SnSiGe2 in I-42d, -1.5% biaxial strain in the (001) plane / DFT-PBE / orientationally averaged effective hole mass (harmonic average): 0.082 m0
Pb4GeSeTe4 in R3m / PW91 (remark: doubtful) / orientationally averaged effective hole mass (harmonic average): 0.494 m0
LuScO3 in #160 / mBJ / orientationally averaged effective hole mass (harmonic average): 1.125 m0
Sr2HfSnO6 in #124 / DFT-PBEsol (remark: doubtful) / orientationally averaged effective hole mass (harmonic average): 2.286 m0
TaNbO5 in #6, [100] axis strained uniaxially by -0.75% / DFT-PBE (remark: doubtful) / orientationally averaged effective hole mass (harmonic average): 2.260 m0
GeZrO4 in #65 / DFT-r2SCAN / orientationally averaged effective hole mass (harmonic average): 1.704 m0 / Voigt–Reuss–Hill shear modulus: 113.0 GPa / Hill-averaged Young's modulus: 291.0 GPa / Poisson's ratio (Voigt–Reuss–Hill average): 0.287 / v_L (polycrystal): 8.180 km s⁻¹
Ba2SrTi3O9 in #65, under uniaxial strain of -3.6% in the [010] direction, other dimensions fixed / DFT-PBE (remark: doubtful) / orientationally averaged effective hole mass (harmonic average): 1.159 m0 / elastic strain energy: 17.36 meV per atom
orthorhombic tridymite (SiO2) in C2221, -0.5% uniaxial strain along [100] / DFT-PBEsol (remark: doubtful) / orientationally averaged effective hole mass (harmonic average): 2.388 m0
HfZrO4 in Pmmn, +1.6% biaxial strain in the (001) plane, other dimensions held / DFT-PBE (remark: doubtful) / orientationally averaged effective hole mass (harmonic average): 1.473 m0
Al3GaO6 in R-3, +2% biaxial strain in the (0001) plane / DFT-PBEsol (remark: doubtful) / orientationally averaged effective hole mass (harmonic average): 1.524 m0
TaNbSb2O10 in #6, biaxial ε_∥ = +1.2%, (001) plane / DFT-PBEsol (remark: doubtful) / orientationally averaged effective hole mass (harmonic average): 2.254 m0
Tl2ClI in #38 / DFT (LDA) / orientationally averaged effective hole mass (harmonic average): 0.315 m0
Al3Ta3N8 in Pm / rev-vdW-DF2 (remark: doubtful) / orientationally averaged effective hole mass (harmonic average): 1.416 m0
Sn2HfZrO6 in #99 / DFT-r2SCAN / orientationally averaged effective hole mass (harmonic average): 0.543 m0
CaCN2 in R-3m, +3% shear strain between [0001] and [1-100] / GLLB-SC / orientationally averaged effective hole mass (harmonic average): 1.134 m0
Pb2ZrTiO6 in #99, under uniaxial strain of +1.5% in the [100] direction, other dimensions fixed / DFT-PBE (remark: doubtful) / orientationally averaged effective hole mass (harmonic average): 0.504 m0
KAlZr2O6 in #38 / DFT-PBEsol (remark: doubtful) / orientationally averaged effective hole mass (harmonic average): 2.442 m0
hexagonal diamond Si, under uniaxial strain of +2.4% in the [0001] direction, other dimensions fixed / GFN1-xTB (tight binding) / orientationally averaged effective hole mass (harmonic average): 0.381 m0 / elastic strain energy: 6.404 meV per atom / uniaxial stress (+ tensile, − compressive): 3.765 GPa [experimental value: unstrained Si (phase not stated): hole mass 0.16 m_e (smallest effective mass)]
HfTi3O8 in #12, under +2.4% shear between [001] and [010] / DFT-r2SCAN / orientationally averaged effective hole mass (harmonic average): 2.354 m0 / elastic strain energy: 2.421 meV per atom / shear stress σ_s: 2.956 GPa
Lu3C2I in #164 / DFT-r2SCAN (remark: doubtful) / orientationally averaged effective hole mass (harmonic average): 0.378 m0
InAlN2 in P3m1, +1.5% biaxial strain in the (0001) plane, other dimensions held / revPBE / orientationally averaged effective hole mass (harmonic average): 0.381 m0
Ga2Al2B3As7 in #119, under uniaxial strain of +2.4% in the [100] direction, other dimensions fixed / DFT-PBEsol / orientationally averaged effective hole mass (harmonic average): 0.188 m0 / elastic strain energy: 5.580 meV per atom / uniaxial stress (+ tensile, − compressive): 3.928 GPa
InGa4P5 in R3m / DFT-PBEsol / orientationally averaged effective hole mass (harmonic average): 0.234 m0
GeSi3 in #156 / GFN1-xTB (tight binding) / orientationally averaged effective hole mass (harmonic average): 0.320 m0
wurtzite AlSb, biaxial ε_∥ = -0.5%, (11-20) plane / DFT-PBE / orientationally averaged effective hole mass (harmonic average): 0.207 m0 / elastic strain energy: 0.518 meV per atom / average in-plane normal stress (+ tensile, − compressive): -0.520 GPa [experimental value: unstrained AlSb (F-43m): hole mass 0.4 m_e]
GeSi5N8 in #82, (110) plane strained biaxially by +2%, remaining dimensions unchanged / DFT-r2SCAN (remark: doubtful) / orientationally averaged effective hole mass (harmonic average): 1.397 m0 / elastic strain energy: 14.75 meV per atom
GaAl2Sb3 in #119, under uniaxial strain of +1% in the [001] direction, other dimensions fixed / DFT-PBEsol / orientationally averaged effective hole mass (harmonic average): 0.116 m0 / elastic strain energy: 0.689 meV per atom / uniaxial stress (+ tensile, − compressive): 0.795 GPa
Al2Zr2O7 in #12, under 4 GPa / DFT (LDA) / orientationally averaged effective hole mass (harmonic average): 1.591 m0
AgAuS in #63 / rSCAN / orientationally averaged effective hole mass (harmonic average): 0.139 m0
tetragonal PbTiO3 in #99, [110] axis strained uniaxially by +1.6% / DFT-PBEsol / orientationally averaged effective hole mass (harmonic average): 0.475 m0 / elastic strain energy: 1.816 meV per atom / uniaxial stress (+ tensile, − compressive): 2.865 GPa
Rb2GeSe3 in #12 / DFT-PBEsol / orientationally averaged effective hole mass (harmonic average): 1.494 m0
Ba2TiPbO6 in #38 / DFT-PBE / orientationally averaged effective hole mass (harmonic average): 1.265 m0